Simulation summary

Crystal	Case	Method	Remark	Transition level above valence band (+1/0) [eV]	Transition level below conduction band (+1/0) [eV]	Transition level above valence band (0/-1) [eV]	Transition level below conduction band (0/-1) [eV]	Transition level above valence band (-1/-2) [eV]	Transition level below conduction band (-1/-2) [eV]
tetragonal perovskite SZO	niobium incorporated on the zirconium sublattice	r²SCAN with HSE06 band edges	The perfect crystal gains by a distortion that a defect or a carrier set off in another calculation, so it is probably unstable at 0 K, and these numbers are for the undistorted form	4.48	0.74	4.77	0.46	5.20	0.03